## R8 Sn [R-3], (11-20) surface, 12.7 Å film, hydrogen-capped
PBEsol results
electron affinity: 4.28 eV

## (10-10) wurtzite AlP surface, d_slab = 13.4 Å
PBE results
electron affinity: 3.96 eV

## ordered Sn0.5Ge0.5Bi2Te4 [C2/m], isolated sheet, 2 monolayers
LDA results
electron affinity: 4.62 eV

## InBiSb2Te6, isolated sheet
HSE06 results
remark: doubtful
electron affinity: 4.68 eV

## (11-20) AgInTe2 surface [R3m], d_slab = 6.6 Å
PW91 results
electron affinity: 4.53 eV

## BaSrZnAs2 [P3m1], (11-20) surface, 4.4 Å film
LDA results
electron affinity: 2.43 eV

## (11-20) ordered Ga0.5Al0.5N surface [R3m], d_slab = 4.7 Å
LDA results
electron affinity: 4.24 eV

## ordered Mg0.5Zn0.5Cl2, isolated sheet
HSE03 results
electron affinity: 2.71 eV

## InSbTe3 [R3m], isolated sheet, 2 monolayers
PBE+D3(BJ) results
remark: doubtful
electron affinity: 4.49 eV

## SiGeC2 [P-4m2], (100) surface, 7.9 Å film, hydrogen-capped
PBEsol results
electron affinity: 2.75 eV

## GaS, isolated sheet
r²SCAN results
electron affinity: 3.66 eV

## (11-20) Al2CS surface [P3m1], d_slab = 3.4 Å
PBE results
electron affinity: 3.41 eV